| crystal | space group | experiment | theory | energy of formation [eV/atom] |
|---|---|---|---|---|
| CdO4Zn3 | Pmn21 | - | r2SCAN meta-GGA | -1.52 |
| OTl2 | R-3m | formation enthalpy = -178.7 kJ/mol, or -0.6174 eV/atom (298 K) | r2SCAN+rVV10 | -0.68 |
| PSY | Pnma | - | r2SCAN meta-GGA | -1.80 |
| In2Li2S6Si | Cc | - | r2SCAN meta-GGA | -1.04 |
| GeO4Ti | P21/c | - | r2SCAN meta-GGA | -2.53 |
| F6FeSr | R-3m | - | r2SCAN+U | -2.94 |
| beta-Cl3NY2 | - | - | r2SCAN meta-GGA | -2.46 |
| double perovskite FeMoO6Sr2 | I4/m | - | r2SCAN+U | -2.55 |
| Cl4CrLi2 | C2/c | - | r2SCAN+U | -1.76 |
| GaN3Zr4 | P63/mmc | - | r2SCAN meta-GGA | -1.61 |
| K2SnO3 | Pnma | - | r2SCAN meta-GGA | -1.78 |
| CdCl2-type Cl2Ni | R-3m | formation enthalpy = -1.06 eV/atom (298 K) | r2SCAN+U+rVV10 | -1.04 |
| Ba3GeO5 | R3m | - | r2SCAN meta-GGA | -2.69 |
| Ag3Se4Ti | P-43m | - | r2SCAN+rVV10 | -0.46 |
| As3Ba3NbO | Pnma | - | r2SCAN+rVV10 | -1.69 |
| BaCu(CO3)F2 | Pbcm | - | r2SCAN meta-GGA | -2.32 |